Computed values

Q: What does r2SCAN meta-GGA give for C40 tantalum digermanide?
A: The G-modulus is 116 GPa and the Young modulus is 282 GPa.

Task: estimate the r2SCAN+rVV10 result for Sc2BiO3Cl3 [P31m].
Answer: magnetic moment per atom 0.0 μB/atom

Task: estimate the r2SCAN meta-GGA result for Co2HfSi2 [I4/mmm].
Answer: G-modulus 123 GPa and Young modulus 309 GPa

Q: What does RPBE give for RuCoScSi [F-43m] (compare: mixture)?
A: The GGA-RPBE energy gap is 0.00 eV.

Q: What does r2SCAN meta-GGA give for SnGeO3 [P-31c]?
A: The enthalpy of formation is -1.7 eV/atom.

Q: What does HSE06 hybrid DFT give for Sc4Ni5Mg10O21 [C2/m]?
A: The magnetic moment per atom is 0.0 μB/atom.

Q: What does r2SCAN+rVV10 give for La2PtN2 [I4/mmm]?
A: The density ρ is 9.42 g/cm^3, the energy relative to the most stable decomposition products is -133 meV atom⁻¹ and the crystal binding energy relative to isolated atoms is 6.32 eV/atom.

Q: What does DFT (PBEsol) give for Cu5S3 [C2/m]?
A: The G-modulus is 19 GPa and the Young modulus is 54 GPa.

Task: estimate the r2SCAN meta-GGA result for a (0 1 0) slab of SnTa3B [Cmcm].
Answer: E_vac − E_F 4.3 eV

Task: estimate the r2SCAN meta-GGA result for a (10-11) slab of WCr2O6 [P-31m].
Answer: ionisation energy 6.0 eV

Task: estimate the HSE06 hybrid DFT result for Ti4Cu3LaO12 [Immm].
Answer: volume per atom 10 Å^3/atom

Task: estimate the r2SCAN meta-GGA result for Zn3CuY4 [Im-3m].
Answer: volume per atom 22 Å^3/atom